First-principles data

DFT (r2SCAN) gives cubic Ca6GeO8 [No. 225] a static dielectric constant ε0 of 11.6.
hybrid DFT (HSE06) gives rhombohedral NaTlSe2 [No. 166] a calculated direct band gap of 0.926 eV.
DFT (r2SCAN) predicts that cubic LiHfIrGe [No. 216] (remark: without LO-TO splitting) has a top zone-centre optical mode of 392 cm^-1.
hybrid DFT (HSE06) predicts that TlInPd2F6 [Fm-3m] has a highest zone-center phonon frequency of the computed cell of 417.5 cm^-1 and an excess enthalpy over a mechanical mixture of Pm-3m TlPdF3 and Pm-3m InPdF3 of -0.052 meV per atom.
r²SCAN+SOC predicts that cubic VFe3 [No. 221] (+1% axial strain along [111] at fixed cross-section) (remark: doubtful) has a net magnetic moment μ of 1.19 μB/atom.
DFT-PBEsol gives BaAgBi [P-6m2] a compression modulus of 40 GPa.
HISS predicts that tetragonal CoIrNi4Cu2 [No. 139] (remark: doubtful: it relaxed to a cell whose proportions differ from the given one's by over 8%) has a N(E) within ~0.4 eV of EF of 0.278 states/eV per atom, a spin polarization near the Fermi level of -20.10 % and a highest spin magnetic moment among all atomic sites of 2.512 Bohr magnetons.
DFT-PBEsol gives hexagonal GaBr2I [No. 194] (biaxially strained by -1% in the (11-20) plane) (remark: doubtful) a one-third of the trace of the high-frequency dielectric tensor of 5.395 and a polarization-averaged long-wavelength refractive index of 2.323.